Computed values

Lu₃GeN₃O₂ (space group Fmm2, #42)
functional: MACE-MPA-0 (machine-learned potential)
formation enthalpy: -1.92 eV per atom

CuAlNBr (space group R3m)
functional: PET-OMat-S (machine-learned potential)
K_0: 44 GPa

Ba₃Ti₂SnO₉ (barium titanium tin oxide) (space group P4/mmm, #123), biaxial ε_∥ = +2.4%, (100) plane
functional: PBE
remark: doubtful
directionally averaged hole effective mass (harmonic mean): 1.307 m₀

intermetallic TiTa (space group Cmmm, #65)
functional: PBE
frequency of the lowest Γ-point optical mode (negative values denote imaginary frequencies): 22.00 1/cm